Calculated properties

Within MS-PBEl, a neutral Al monovacancy (site 1 of 3) in La2Au3AgAl4 (P-4m2, No. 115) (30-atom cell, μi = μi(pure element)) (remark: doubtful: it includes the strain energy of another functional's geometry) is found to have a defect formation energy of 2.30 eV.
A neutral Te monovacancy (site 2 of 3) in TiPtSTe3 (P3m1, No. 156) (24-atom cell, μi = μi(pure element)) was studied in HSE06+D3(BJ) (remark: doubtful: it includes the strain energy of another functional's geometry), where its defect formation energy equals 2.13 eV.
Within rVV10, a neutral S monovacancy (site 8 of 8) in Hf2TiSnS8 (P3m1, No. 156) (36-atom cell, μi = μi(pure element)) (remark: doubtful) is found to have a defect formation energy of 4.02 eV.
A neutral Al-on-La antisite (site 1 of 4) in La9AlSn2 (P4/mmm) (24-atom cell, from the pure elements) was studied in HSE06 hybrid DFT (remark: doubtful: it includes the strain energy of another functional's geometry), where its defect formation energy equals -0.56 eV.
The neutral H interstitial in LaCu5 (F-43m, No. 216) (supercell of 24 atoms, under lanthanum-rich conditions) was studied in DFT-LDA (remark: doubtful: it includes the strain energy of another functional's geometry), where its defect formation energy equals -0.45 eV.
The neutral Li interstitial in B5PAs3Sb (R3m, No. 160) (40-atom cell, μi = μi(pure element)) was studied in PET-OMat-S (machine-learned potential), where its defect formation energy equals 0.60 eV.
Within HSE06 hybrid DFT, a neutral O monovacancy (site 1 of 2) in NdH2O2Cl (P21/m, No. 11) (24-atom cell, μi = μi(pure element)) (remark: doubtful: it includes the strain energy of another functional's geometry) is found to have a defect formation energy of 4.23 eV.
Within GGA-PBEsol, a neutral W vacancy (site 2 of 3) in NbW6Mo (P4/mmm) (32-atom cell, from the pure elements) is found to have a defect formation energy of 4.49 eV.
Within MACE-MPA-0+D3(BJ) (machine-learned potential), a neutral Zn-on-Cd antisite defect (site 1 of 2) in ordered Cd0.8Zn0.2Te (I-4m2, No. 119) (30-atom cell, μi = μi(pure element)) is found to have a defect formation energy of -0.02 eV.
Within MACE-MPA-0 (machine-learned potential), a neutral Al monovacancy (site 1 of 5) in Ba2MgAl7 (P-4m2, No. 115) (30-atom cell, μi = μi(pure element)) is found to have a defect formation energy of 1.78 eV.
A neutral Zr monovacancy in SnZr2MoS8 (C2/m, No. 12) (24-atom cell, μi = μi(pure element)) was studied in mBEEF (remark: doubtful: it includes the strain energy of another functional's geometry), where its defect formation energy equals 7.07 eV.
Within SevenNet-0 (machine-learned potential), a neutral H monovacancy (site 1 of 2) in NaAcFeH6 (P3m1, No. 156) (27-atom cell, μi = μi(pure element)) is found to have a defect formation energy of 0.89 eV.
Within r²SCAN+D3(BJ)-ATM, a neutral Ti-on-Zn antisite defect in Ti2ZnAl (P4/mmm, No. 123) (32-atom cell, μi = μi(pure element)) is found to have a defect formation energy of 1.01 eV.
A neutral Ta monovacancy (site 2 of 4) in Ta4WC2N3 (P3m1, No. 156) (40-atom cell, μi = μi(pure element)) was studied in r²SCAN+SOC, where its defect formation energy equals 4.02 eV.
Within WC, a neutral Al monovacancy in BeGaAlSe4 (I-4, No. 82) (56-atom cell, μi = μi(pure element)) (remark: doubtful: it includes the strain energy of another functional's geometry) is found to have a defect formation energy of 4.99 eV.
A neutral O monovacancy (site 1 of 3) in Mg4Zn3O7 (R3, No. 146) (28-atom cell, μi = μi(pure element)) was studied in HSE06 hybrid DFT (remark: doubtful: it includes the strain energy of another functional's geometry), where its defect formation energy equals 5.75 eV.
Within GGA-PBEsol, a neutral Al vacancy (site 3 of 4) in ScInAl2N4 (P3m1) (48-atom cell, from the pure elements) is found to have a defect formation energy of 9.04 eV.
Within PET-OMat-S (machine-learned potential), a neutral Ga-on-Ag antisite defect in BaMg2AgGa (I4mm, No. 107) (25-atom cell, μi = μi(pure element)) (remark: doubtful: it relaxed to a cell whose proportions differ from the given one's by over 8%) is found to have a defect formation energy of -0.27 eV.
Within GGA-PBEsol, a neutral Cd monovacancy (next to 4 Te) in MgCd4Se2Te3 (Cm, No. 8) (30-atom cell, μi = μi(pure element)) is found to have a defect formation energy of 2.43 eV.
A neutral Pd monovacancy in Y3Pd2Si3 (P21/m, No. 11) (32-atom cell, μi = μi(pure element)) was studied in PET-OMat-S (machine-learned potential), where its defect formation energy equals 2.48 eV.
Within r²SCAN+D3(BJ)-ATM, a neutral H interstitial in Ti4NbMo3C4 (R3m) (24-atom cell, from the pure elements) is found to have a defect formation energy of -0.78 eV.
A neutral Pt monovacancy (next to 2 Au, 8 Pt and 2 Sn) in Pt6AuSn (P4/mmm, No. 123) (32-atom cell, μi = μi(pure element)) was studied in r2SCAN meta-GGA, where its defect formation energy equals 0.61 eV.
Within r2SCAN meta-GGA, a neutral Te monovacancy (next to 3 Pb and 3 Sn) in MgPb3Sn2Te6 (P-1, No. 2) (36-atom cell, μi = μi(pure element)) is found to have a defect formation energy of 2.23 eV.
A neutral P monovacancy (site 1 of 3) in TaNb5As3P3 (Imm2, No. 44) (48-atom cell, μi = μi(pure element)) was studied in r2SCAN meta-GGA, where its defect formation energy equals 4.50 eV.